{"formula": "AgInSn", "sg": "#216", "xc": "DFT-PBEsol", "density of states within about 0.2 eV of the Fermi energy [states/eV per atom]": 0.392, "mean carrier speed at the Fermi energy [10⁵ m/s]": 11.72, "G_VRH [GPa]": 13.83, "VRH Young's modulus [GPa]": 38.73, "elastic stiffness constant C11 [GPa]": 81.47, "elastic stiffness constant C12 [GPa]": 56.01}
{"formula": "In2SiO", "sg": "#122", "xc": "TPSS", "density of states within about 0.2 eV of the Fermi energy [states/eV per atom]": 0.095}
{"formula": "AsO2", "sg": "#53", "xc": "HSE06+D3(BJ)", "density of states within about 0.4 eV of the Fermi energy [states/eV per atom]": 0.013}
{"formula": "AgCu4NiSn2", "sg": "#6", "xc": "PET-OMat-S (machine-learned potential)", "atomic volume [Å³/atom]": 15}
{"formula": "AuNi4In", "sg": "#65", "xc": "AM05", "density of states within about 0.2 eV of the Fermi energy [states/eV per atom]": 1.284}
{"formula": "BaY2FeO6", "sg": "R-3", "xc": "DFT-r2SCAN", "ΔH_f [eV per atom]": -2.8}
{"formula": "ScAgZnAl", "sg": "#216", "case": "on the lattice of ScCuZnAl", "xc": "DFT-r2SCAN", "mean nearest-neighbor separation [Å]": 2.705, "mean distance d_avg of the 8 nearest atoms from the Ag site [Å]": 2.705}
{"formula": "TaNi2Mo8", "sg": "C2/m", "xc": "EAM (force field)", "atomic volume [Å³/atom]": 15}
{"formula": "Ba2ZnN2", "sg": "#139", "xc": "HSE06@PBE", "calculated band gap [eV]": 1.3}
{"formula": "Ni4Ru5Cu", "sg": "#123", "xc": "DFT-PBEsol", "density of states within about 0.2 eV of the Fermi energy [states/eV per atom]": 1.308, "G_VRH [GPa]": 119.6, "VRH Young's modulus [GPa]": 313.5, "elastic stiffness constant C11 [GPa]": 407.3, "elastic stiffness constant C12 [GPa]": 221.4, "elastic stiffness constant C13 [GPa]": 223.3}
{"formula": "Hf3Cr2In3", "sg": "#71", "case": "spins ferromagnetic", "xc": "mBEEF", "remark": "doubtful: it includes the strain energy of another functional's geometry", "ΔH_f [eV per atom]": 0.0}
{"formula": "Ba3Au2P4", "sg": "#12", "xc": "optPBE-vdW", "atomic volume [Å³/atom]": 26}
{"formula": "MoPt7", "sg": "#139", "xc": "EAM (force field)", "compression modulus [GPa]": 254}
{"formula": "Hf2AuNiCu2In2", "sg": "#115", "xc": "r²SCAN+rVV10", "calculated band gap [eV]": 0.0}
{"formula": "BaSe2S", "sg": "#113", "xc": "DFT-PBEsol", "ΔH_f [eV per atom]": -1.1}
{"formula": "Ga2AlB2As5", "sg": "Cm", "case": "+1% biaxial strain in the (010) plane", "xc": "B3PW91", "calculated band gap [eV]": 1.6}
{"formula": "LaHBrI", "sg": "P3m1", "xc": "r²SCAN+D3(BJ)", "electron effective mass [m₀]": 1.70}
{"formula": "Rb2GeCl4", "sg": "#12", "xc": "WC", "atomic volume [Å³/atom]": 29}
{"formula": "Cs6H2ClF3", "sg": "Cm", "xc": "DFT-PBEsol", "remark": "without LO-TO splitting", "highest phonon wavenumber at q = 0 (without LO–TO splitting) [1/cm]": 648}
{"formula": "MnCo2Al3", "sg": "#123", "xc": "SevenNet-l3i5 (machine-learned potential)", "atomic volume [Å³/atom]": 12}
{"formula": "Ru8Si", "sg": "I4/mmm", "case": "+2.4% uniaxial strain along [110], other dimensions held", "xc": "DFT-PBEsol", "density of states within about 0.2 eV of the Fermi energy [states/eV per atom]": 0.948, "strain energy [meV/atom]": 11.01, "applied uniaxial stress (σ > 0 for tension) [GPa]": 10.64}
{"formula": "C14H10N4O4", "sg": "P-1", "case": "-2.4% uniaxial strain along [100], other dimensions held", "xc": "r²SCAN+D3(BJ)", "electron effective mass [m₀]": 3.42}
{"formula": "Cs2MnBr4", "sg": "#139", "xc": "DFT (LDA)", "remark": "not the ground state", "hole effective mass (harmonic mean over directions) [m₀]": 0.513, "largest local magnetic moment (spin contribution) [μB]": 4.294}
{"formula": "RuO3", "sg": "R-3c", "xc": "RPA@r²SCAN", "ΔH_f [eV per atom]": -0.6}
{"formula": "orthorhombic NiGe", "sg": "#62", "case": "+2% biaxial strain in the (001) plane, other dimensions held", "xc": "DFT-r2SCAN", "remark": "doubtful", "strain energy [meV/atom]": 10.95}
{"formula": "Nb2CrAg", "sg": "P4/mmm", "xc": "WC", "calculated band gap [eV]": 0.0}
{"formula": "CuCoRhF6", "sg": "#149", "xc": "DFT-PBEsol", "strong-absorption edge at α = 10 × 10⁴ cm⁻¹ [eV]": 0.759, "R(589 nm) [%]": 22.59, "RI at 589 nm": 0.773, "imaginary refractive index (589 nm)": 0.923, "RI at 193 nm": 2.351}
{"formula": "Ag5In2", "sg": "#2", "xc": "SG4", "density of states within about 0.2 eV of the Fermi energy [states/eV per atom]": 0.275}
{"formula": "TaNi2Si2", "sg": "#139", "xc": "TM", "atomic volume [Å³/atom]": 13}
{"formula": "Mg2TaN3", "sg": "#15", "case": "+1.5% uniaxial strain along [010], other dimensions held", "xc": "DFT-r2SCAN", "electron effective mass [m₀]": 0.62}
{"formula": "Mg4La2AuAg", "sg": "Amm2", "case": "+3.6% biaxial strain in the (010) plane", "xc": "DFT-r2SCAN", "lattice constant a [Å]": 8.443, "b lattice parameter [Å]": 13.24, "lattice parameter c [Å]": 10.95, "D_calc [g/cm3]": 5.530, "mean nearest-neighbor separation [Å]": 2.943, "shortest center-to-vertex distance in the Ag coordination polyhedron [Å]": 2.870}
{"formula": "Sc4C3P", "sg": "#166", "xc": "PET-OMat-S (machine-learned potential)", "compression modulus [GPa]": 124}